Simulation summary

r²SCAN+D4 gives vanadia (space group C2/m, #12) a compression modulus of 73 GPa. Measurements on V2O5 (Pmmn) find a bulk modulus of 50 GPa.
r²SCAN gives Cu2 Sb2 Sr1 (space group P4/nmm, #129) a compression modulus of 67 GPa.
r²SCAN gives Co4 Ho1 Ni1 (space group P$\bar{6}$m2, #187) a compression modulus of 156 GPa.
r²SCAN predicts that Ba1 Hg1 (space group Pm$\bar{3}$m, #221) has a compression modulus of 27 GPa.
r²SCAN gives Ag1 Te3 (space group Im$\bar{3}$m, #229) a compression modulus of 56 GPa.
r²SCAN+rVV10 predicts that Cu3 S2 Te2 V1 (space group Cmm2, #35) has a compression modulus of 44 GPa.
GGA-PBEsol predicts that Cu1 Pr2 Rh2 (space group Cmce, #64) has a compression modulus of 109 GPa.
r²SCAN gives Ba5 I4 In1 (space group I4/m, #87) a compression modulus of 19 GPa.